Computed values

Cd single atom on pristine 1T-phase HfS2 monolayer, free-standing, saddle-point geometry for through-sheet diffusion
functional: r2SCAN+rVV10
remark: the spin state depends on the k-mesh
Hirshfeld moment of Cd: 0.01 μB
net spin moment: 0.0 μB